Crystal & Space group & System & Theory & Remark & Result \\
\hline
Ge(111):H with one H bonded to each outermost Ge & - & reaction Ge-H* + InMe3 → Ge-InMe2* + CH4 (ligand exchange on a hydrogen-ended surface), 1.25 nm² simulation cell & transition-state theory on ωB97M-V//r2SCAN+rVV10 & not checked against measurements & common logarithm of the rate constant in s⁻¹ for the adsorbed reactant to cross the barrier at 300 °C 1.6; common logarithm of the rate constant in s⁻¹ for the adsorbed reactant to cross the barrier at 400 °C 3.2 \\
reaction Ti(CH2)(CH3)Cp2* → Ti(CH3)Cp2* + CH2* on Si-terminated TiSi(210) (axes b < c < a) & - & - & optB88-vdW//rev-vdW-DF2 & the same calculation in rev-vdW-DF2 missed its lab check & activation energy from the adsorbed reactant 0.82 eV \\
clean amorphous Al$_{2}$O$_{3}$ surface & - & Cl atom (bonded to Al of the surface) of reacted ZrCl4 (split into Cl3Zr (on Al and O) and Cl (on Al)), 0.90 nm⁻² coverage & r2SCAN+rVV10 & one small patch, and a learned potential made the glass; other products may be lower & d(Cl–Al_surf) 2.22 Å; vertical distance above the highest heavy atom of the adsorbate-free surface 0.4 Å \\
aqueous cleavage of the B-O bond of BF2-OSi(OH)3 (a cluster model of borosilicate glass) by HO2⁻ (keeping its O-O bond) & - & with 3 extra explicit water molecules and 1 M etchant, via an associative route & r2SCAN-D4/SMD//B3LYP-D4 & this method missed its lab check; rough, as its top isn't a saddle & largest free energy barrier at 25 °C measured from the reactants or any preceding minimum 104.6 kJ/mol; log10 of the Eyring rate constant per bond (s⁻¹) at 25 °C and 1 M etchant -5.5 \\
As-for-Ga substitution near the interface of Al$_{2}$O$_{3}$ with As-terminated In$_{0.5}$Ga$_{0.5}$As(001) & - & 5.4 Å into the In$_{0.5}$Ga$_{0.5}$As from interface 2, lower As-terminated (001) In$_{0.5}$Ga$_{0.5}$As surface against Al$_{2}$O$_{3}$, 4 As nearest neighbours & TASK & one site in one model; one charge is only metastable; not converged with the cell's size; the same calculation in HSE06 missed its lab check & E(0/-2) − E$_{V}$, with E$_{V}$ of In$_{0.5}$Ga$_{0.5}$As 0.86 eV \\
SiC (silicon carbide) & P6$_{3}$mc & Mg substituting for Si at the C-core vacancy-type Frank partial dislocation, 4H polytype, b = 1/4[0001], line direction ⟨11-20⟩, fault plane (0001), lowest-energy core found, one defect every 12.3 Å along the line & HSE06 on r2SCAN geometries & the same calculation in r2SCAN missed its lab check in Si; the clean core has a lower form, which was corrected for; the core shifts or is rebuilt, so it depends on the defects' spacing & dislocation binding energy with the Fermi level at the middle of the band gap, positive if attractive, defect charge -2 in the bulk and -1 at the dislocation core 2.47 eV; defect–dislocation binding energy for q = +1, positive for attraction 4.74 eV; defect–dislocation binding energy for q = 0, positive for attraction 3.77 eV; defect–dislocation binding energy for q = -1, positive for attraction 2.89 eV; defect–dislocation binding energy for q = -2, positive for attraction 1.90 eV \\
monoclinic HfO2 & P21/c & W on Hf's site next to a vacancy of Hf, net spin 1 μB at charge -1 and 0 μB at charge -2 & HSE06 hybrid DFT & one charge is never the lowest (negative U); such values missed their lab check & effective mode energy in charge state -1, one-dimensional -1/-2 configuration coordinate 29 meV; Franck–Condon relaxation energy in charge state -2 after a vertical transition from charge state -1 1.59 eV; S$_{HR}$ in charge state -2, from the geometry of charge state -1 42; effective mode energy in charge state -2, one-dimensional -1/-2 configuration coordinate 34 meV; spectral width of the emission at T = 0 K (e⁻ capture, initial q = -1) 0.58 eV \\
the intermediate in the aqueous oxidation of the Si-Si bond of SiH(OSiH3)2-SiH3 (a cluster model of silicon's native oxide) by H2O2 with F⁻ & - & 3 further explicit waters, etchant at 1 mol/L, its parts already together, multistep oxidation; at this point: adduct & B3LYP-D4/C-PCM & - & internuclear distance of the scissile Si–Si bond to the leaving group 2.359 Å \\
a-InGaZnO$_{4}$, initially bare, after adding HCl at 7.7 nm⁻² & - & recoil ejection of GaCl from the surface, kick along the outward normal to the group GaCl as a whole with ligands that it shared with its neighbours, which has 3 Ga-O, 1 Ga-Cl and 1 Cl-Zn bonds to the surface and whose Ga lies 4.11 Å below the highest atom, 1.16 nm² cell at 0 K & r2SCAN+rVV10 on r2SCAN geometries & not checked against measurements; a learned potential made the glass & unrelaxed binding energy of GaCl (cost of removal as a neutral unit, all atoms fixed) 9.14 eV \\
CaTiO$_{3}$ in the perovskite structure with 2 Bi and 2 Sc substituting for Ca and Ti, respectively, per 8 f.u. & - & one special quasirandom structure, stress-free, space group P1 & HSE06 on r2SCAN+rVV10 geometries & not checked against measurements & theoretical band-gap energy 3.40 eV \\
Mn occupying the Al sublattice at the Σ9 (221)[1-10] symmetric tilt boundary of CsCl-structured RuAl & - & solute coverage 3.75 atoms/nm² & LDA + Landauer transport & the same calculation in r2SCAN missed its lab check on pure metals' clean boundaries; the solute hardly binds there; the solute's site lies off the boundary plane; what a magnetic solute adds depends strongly on the functional; may not be converged & AR_↑ 2.50 fΩ m²; spin-down specific resistance 2.03 fΩ m² \\
ZnS (zinc sulphide) & F-43m & S-site Se at the (111) ISF, charge state 0 & HSE06 on r2SCAN geometries & not checked against measurements & segregation energy at the site closest to the fault plane (negative = bound) 0.001 eV \\
2H-molybdenum ditelluride & P6$_{3}$/mmc & bromine on the tellurium site & r2SCAN+rVV10 & - & d$_{NN}$(Br–Mo) at q = 0 2.61 Å; off-center displacement of Br (charge state 0) 0.17 Å \\
amorphous mixed oxide of indium, gallium and zinc in the atomic proportions 3:1:1 & - & hydroxyl's O at interstitial H (charge -1; with two electrons trapped on metals) & HSE06 ΔSCF on r2SCAN geometries & a learned potential made the glass; most sites may ionize in a larger cell; some sites aren't minima in HSE06; most sites include a lasting rearrangement of the glass; most sites are probably less stable than at charge +1 & 1-standard-deviation spread of the O 1s XPS chemical shift over 33 sites 0.51 eV \\
amorphous mixed oxide of indium, gallium and zinc in the atomic proportions 1:3:6 & - & O atom (bonded to 1 Ga and 2 Zn; 3.57 Å from the defect) at an O vacancy holding two H (charge +2; as one H on metal and a hydroxyl; the missing O was bonded to 2 Ga and 1 Zn; nearest metals Ga at 1.8 Å, Ga at 1.9 Å, Zn at 2.6 Å, Zn at 3.2 Å and Ga at 3.4 Å) & HSE06 on r2SCAN geometries & such values missed their lab check; a learned potential made the glass & nuclear quadrupole coupling constant C_Q of ¹⁷O 4.65 MHz \\
polar Pca2₁ phase of Hf$_{0.5}$Zr$_{0.5}$O$_{2}$ with 12.5 cat.% Y and F on 6.25% of anion sites & - & unstressed, one Hf$_{14}$Zr$_{14}$Y$_{4}$O$_{60}$F$_{4}$ special quasi-random structure, single-domain, long axis labelled 1, positive 3 along the polarization relative to the fluorite parent phase & r2SCAN+rVV10 & not checked against measurements & piezoelectric tensor component d$_{33}$ -2.3 pm/V; piezoelectric tensor component d$_{31}$ -2.2 pm/V; piezoelectric tensor component d$_{32}$ -2.1 pm/V; piezoelectric tensor component d$_{15}$ -2.3 pm/V; piezoelectric tensor component d$_{24}$ 7.5 pm/V; effective piezoelectric coefficient d33,f of a clamped film along c -3.67 pm/V \\